Computed values

crystal	space group	method	result
La4MgAg	P4/mmm	DFT (r2SCAN)	local magnetic moment on Mg -0.09 μ_B; local magnetic moment on Ag -0.04 μ_B
triclinic Cu$_{3}$Mn(SeO$_{3}$)$_{4}$	P$\bar{1}$	r2SCAN+U	local magnetic moment on Mn 4.11 μ_B
cubic CrSbS	P2$_{1}$3	DFT (r2SCAN)	local magnetic moment on Cr 2.92 μ_B; local magnetic moment on Sb -0.12 μ_B; local magnetic moment on S -0.06 μ_B
hexagonal Ca$_{3}$InO	P6$_{3}$/mmc	DFT (r2SCAN)	local magnetic moment on Ca 0.03 μ_B; local magnetic moment on In 0.24 μ_B
trigonal Ba$_{3}$Lu$_{2}$OsO$_{9}$	P$\bar{3}$m1	DFT (r2SCAN)	local magnetic moment on Os 0.90 μ_B
CuMnS2	P-4m2	DFT (r2SCAN)	local magnetic moment on Cu -0.20 μ_B; local magnetic moment on Mn 3.90 μ_B; local magnetic moment on S -0.08 μ_B
trigonal KCaCrCl$_{6}$	P$\bar{3}$1c	r2SCAN+U+rVV10	local magnetic moment on Cr 2.75 μ_B
UIn$_3$Br$_7$	No. 1	r2SCAN+U	local magnetic moment on U 1.98 μ_B
hexagonal Mn$_{3}$Ni	P6$_{3}$/mmc	DFT (r2SCAN)	local magnetic moment on Ni 0.32 μ_B
cubic WFe$_{5}$	F$\bar{4}$3m	DFT (r2SCAN)	local magnetic moment on W -0.75 μ_B
orthorhombic ScMnP	Pnma	DFT (r2SCAN)	local magnetic moment on Sc -0.21 μ_B; local magnetic moment on Mn 3.23 μ_B
triclinic C$_{22}$H$_{26}$CuF$_{6}$N$_{6}$O$_{2}$Si	P$\bar{1}$	r2SCAN+rVV10	local magnetic moment on Cu 0.65 μ_B
trigonal NpAm$_{2}$O$_{6}$	P$\bar{3}$m1	r2SCAN+U	local magnetic moment on Np 2.53 μ_B; local magnetic moment on Am 4.92 μ_B
trigonal Ce$_{2}$ONSe	P3m1	DFT (r2SCAN)	local magnetic moment on N -0.06 μ_B; local magnetic moment on Se -0.03 μ_B
hexagonal Fe$_{6}$BP$_{2}$	P$\bar{6}$2m	DFT (r2SCAN)	local magnetic moment on B -0.16 μ_B; local magnetic moment on P -0.08 μ_B
hexagonal ScMn$_{6}$As$_{4}$	P$\bar{6}$m2	DFT (r2SCAN)	local magnetic moment on Sc 0.07 μ_B